Calculated properties

Formula, Space group, Case, Method, Conduction-band effective mass [m_0]
orthorhombic InSbTe₃, Pnma, "nanosheet, 1L", HSE06+D3(BJ), 0.65